First-principles data

| formula | space group | case | method | calculated min. direct gap [eV] |
|---|---|---|---|---|
| Be3ZnCd2Se3Te3 | P31m | (10-10) surface, 6.1 Å film | HSE | 2.983 |